compound	symmetry	case	functional	remark	surface energy [J/m²]
MgPb	Pmma	(100) surface, 13.3 Å film	PBE+D3(BJ)	doubtful: it includes the strain energy of another functional's geometry	0.60
SrAl₄(100) slab	I4/mmm, tetragonal	d_slab = 8.8 Å	PBE	doubtful: it includes the strain energy of another functional's geometry	0.79
ordered W₀.₅Mo₀.₅(010) slab	Cmmm, orthorhombic	d_slab = 4.5 Å	EAM (force field)	-	2.36
rutile-type CaBr₂(001) slab	-	d_slab = 4.4 Å	PBEsol	-	0.29